{"formula": "B27-TiB", "case": "uniaxial [100] strain of +1.5%", "xc": "SevenNet-l3i5 (machine-learned potential)", "ΔE vs. the undeformed cell [meV per atom]": 2.043, "uniaxial tensile stress (negative in compression) [GPa]": 4.072}
{"formula": "Hf4NbC4", "sg": "No. 87", "case": "under biaxial strain of -3% in the (001) plane, other dimensions fixed", "xc": "PET-MAD-S 1.6 (machine-learned potential)", "ΔE vs. the undeformed cell [meV per atom]": 40.05, "mean in-plane stress (negative in compression) [GPa]": -17.22}
{"formula": "SiSn", "sg": "F-43m", "case": "+1.5% biaxial strain in the (111) plane", "xc": "GFN1-xTB (tight binding)", "ΔE vs. the undeformed cell [meV per atom]": 4.099, "mean in-plane stress (negative in compression) [GPa]": 1.646}
{"formula": "Rb2AgLaCl6", "sg": "No. 225", "case": "under biaxial strain of +1.5% in the (110) plane, other dimensions fixed", "xc": "DFT-PBEsol", "ΔE vs. the undeformed cell [meV per atom]": 2.119, "mean in-plane stress (negative in compression) [GPa]": 0.814}
{"formula": "TiPt3Al5", "sg": "No. 44", "case": "uniaxial [100] strain of +3%, laterally clamped", "xc": "PET-OMAD-S (machine-learned potential)", "ΔE vs. the undeformed cell [meV per atom]": 8.669, "uniaxial tensile stress (negative in compression) [GPa]": 5.322}
{"formula": "Heusler TiFe2Ga", "case": "under biaxial strain of -0.75% in the (001) plane", "xc": "MACE-MPA-0 (machine-learned potential)", "ΔE vs. the undeformed cell [meV per atom]": 1.071, "mean in-plane stress (negative in compression) [GPa]": -1.832}
{"formula": "LaTiNO2", "sg": "No. 24", "case": "under biaxial strain of +2% in the (001) plane", "xc": "DFT-PBEsol", "ΔE vs. the undeformed cell [meV per atom]": 11.32, "mean in-plane stress (negative in compression) [GPa]": 7.519}
{"formula": "CdZnSe2", "sg": "P3m1", "case": "-1.2% biaxial strain in the (0001) plane", "xc": "PET-OMat-S+D3(BJ) (machine-learned potential)", "ΔE vs. the undeformed cell [meV per atom]": 2.224, "mean in-plane stress (negative in compression) [GPa]": -1.200}
{"formula": "CdS", "sg": "No. 160", "case": "uniaxial [1-100] strain of +3%, laterally clamped", "xc": "PET-OMat-S+D3(BJ) (machine-learned potential)", "ΔE vs. the undeformed cell [meV per atom]": 5.699, "uniaxial tensile stress (negative in compression) [GPa]": 2.373}
{"formula": "MgBi2O6", "sg": "No. 136", "case": "uniaxial [110] strain of -1.5%", "xc": "SevenNet-l3i5 (machine-learned potential)", "ΔE vs. the undeformed cell [meV per atom]": 1.967, "uniaxial tensile stress (negative in compression) [GPa]": -3.162}
{"formula": "Bi4As2Se3", "sg": "No. 164", "case": "uniaxial [1-100] strain of +1.5%, laterally clamped", "xc": "r2SCAN+D3(BJ)", "ΔE vs. the undeformed cell [meV per atom]": 1.926, "uniaxial tensile stress (negative in compression) [GPa]": 1.496}
{"formula": "C4H8I4Sn", "sg": "No. 114", "case": "under biaxial strain of +1.5% in the (110) plane, other dimensions fixed", "xc": "optPBE-vdW", "ΔE vs. the undeformed cell [meV per atom]": 0.271, "mean in-plane stress (negative in compression) [GPa]": 0.301}